DFT results

PET-OMat-S+D3(BJ) (machine-learned potential) predicts that In2BAs2Sb in Imm2, #44 has a shear modulus (Hill average) of 32.80 GPa, a Young's modulus (Hill average) of 83.80 GPa, a Poisson's ratio (Hill average) of 0.277, a Vickers hardness (empirical estimate) of 4.953 GPa, a longitudinal speed of sound in a polycrystal of 4.284 km/s and a transverse speed of sound in a polycrystal of 2.378 km/s.
r2SCAN predicts that PtCuAl2 in Fm-3m, #225 (remark: without LO-TO splitting) has a highest zone-center phonon frequency of 298 cm-1.
vdW-DF-cx predicts that BaSrPdAg in Amm2, #38 (under biaxial strain of +2% in the (001) plane, other dimensions fixed) has a density of states within about 0.2 eV of the Fermi level of 0.512 states/eV per atom, a mean Fermi velocity of 5.003 10⁵ m/s, an energy relative to the unstrained cell of 6.239 meV/atom and a mean in-plane stress, positive in tension of 1.597 GPa.
PBEsol gives InGa5P6 in P31m, #157 a hole mass (harmonic mean over directions) of 0.242 m_e, a shear modulus (Hill average) of 47.79 GPa, a Young's modulus (Hill average) of 119.9 GPa, an elastic constant C11 of 150.6 GPa and an elastic constant C12 of 53.13 GPa.
r2SCAN predicts that Ti2MnIr2CuGa2 in P-4m2 has a lowest optical phonon at the zone centre (negative if imaginary) of 99.27 cm⁻¹.
SOGGA11 predicts that Sn2GeSe3 in P3m1, #156 (under biaxial strain of +1.6% in the (11-20) plane) (remark: doubtful: differences from other cells or methods may come from unequal k-meshes, smearings or other settings) has a lowest optical phonon at the zone centre (negative if imaginary) of 73.62 cm⁻¹.
r2SCAN gives BaGe2 in P-3m1, #164 a density of 5.602 g/cm³, a mean distance to the nearest neighbour of 2.849 Å, a lattice constant a of 4.243 Å, a lattice constant c of 5.372 Å and a mean distance from the Ge site to its 3 nearest neighbours of 2.621 Å. Measurements on BaGe2 (orthorhombic BaSi2 type, Pnma) find a density of 5.14 g/cm³.
TASK predicts that KB2SbO6 in R-3, #148 (remark: doubtful) has a hole mass (harmonic mean over directions) of 3.289 m_e.
r2SCAN predicts that ZnAl2SnP4 in I-42m, #121 (remark: without LO-TO splitting) has a highest zone-center phonon frequency of 426 cm-1.
r2SCAN predicts that LiYPdSi in F-43m has a volume of 16.6 Å³/atom.
PET-MAD-S 1.6+D3(BJ) (machine-learned potential) predicts that cadmoselite (CdSe) has a mean lattice thermal conductivity at 300 K of 6.812 W/(m K), a lattice thermal conductivity across the c axis at 300 K of 6.573 W/(m K), a lattice thermal conductivity along the c axis at 300 K of 7.290 W/(m K) and a mean lattice thermal conductivity at 300 K with a single isotope of each element of 6.986 W/(m K). Experiment gives it a thermal conductivity of 0.063 W/(cm K) (300 K), a thermal conductivity of 6.2 W/(m K) (hexagonal, point group 6mm, single crystal, in the basal plane, 293 K) and a thermal conductivity of 6.9 W/(m K) (hexagonal, point group 6mm, single crystal, along c, 293 K).
LDA predicts that 1T-ZrTe2 in P-3m1, #164 ([1-100] axis strained by +4.5%, remaining dimensions unchanged) has a lowest optical phonon at the zone centre (negative if imaginary) of 101.0 cm⁻¹.
HSE06 predicts that In4N3P in P3m1, #156 (remark: without LO-TO splitting) has a highest zone-center phonon frequency of 571 cm-1.
HISS gives MgHf3As4 in Pm-3m, #221 a density of states within about 0.2 eV of the Fermi level of 0.234 states/eV per atom, a shear modulus (Hill average) of 76.43 GPa, a Young's modulus (Hill average) of 190.0 GPa, an elastic constant C11 of 287.6 GPa, an elastic constant C12 of 40.81 GPa and an elastic constant C44 of 54.89 GPa.
PBEsol gives Ga4Bi3Sb in P-43m, #215 a longitudinal speed of sound in a polycrystal of 3.287 km/s, a transverse speed of sound in a polycrystal of 1.819 km/s and an elastic Debye temperature of 192.3 K.
rSCAN gives Pt5InP in P4/mmm a density of states within about 0.2 eV of the Fermi level of 0.177 states/eV per atom.